Pd7Be [R3]
functional: DFT-r2SCAN
remark: the magnetic order is undecided
net moment: 0.12 μB per atom